ordered Hf0.5Zr0.5O2 (Pc) / HSE03 (remark: doubtful: it includes the strain energy of another functional's geometry) / energy of mixing from HfO2 and ZrO2 in the Pca21 structure: 0.416 meV/atom